{"formula": "TaWSi3C5", "sg": "P3m1", "xc": "hybrid DFT (HSE06)", "remark": "doubtful: it includes the strain energy of another functional's geometry", "ΔEf [eV per atom]": 0.04}